formula  space group  method  remark  me* [m_e]
BaMgCO3F2  P6_3/m, hexagonal  GGA-PBEsol  -  1.32
Ba2CaS3  Immm  GGA-PBEsol  doubtful  0.42
Cd4AsPAt2  I-4, tetragonal  DFT-LDA  -  0.04
PbSn2ZnSe4  Cm, monoclinic  DFT-LDA  doubtful: the gap is so narrow that the bands may be inverted  0.20
Al6As5Sb  P3m1  GGA-PBEsol  -  0.32
ordered InAs0.2Sb0.8  I-4, tetragonal  HSE  doubtful: the gap is so narrow that the bands may be inverted  0.02
SnPt2S4Se2  P3m1, trigonal  DFT-LDA  -  0.48
BaSrPCl  R3m, rhombohedral  HSE  -  0.49
Mg5S4Se  I4/mmm  SG4  doubtful  0.33
SrGa2O4  P2_1, monoclinic  HSE  -  0.38
Zn6S2Te3Se  P1, triclinic  DFT-LDA  -  0.11
CaZnO2  P-4m2, tetragonal  r2SCAN-L  -  0.28
SbAlF6  R-3, rhombohedral  vdW-DF2  -  1.01
In2Ga2S2TeSe  Pm, monoclinic  GGA-PBEsol  doubtful  0.30
Ag3VS2Te2  Cmm2, orthorhombic  r²SCAN  doubtful  3.35
RbTaOI4  C2, monoclinic  rVV10  doubtful  1.24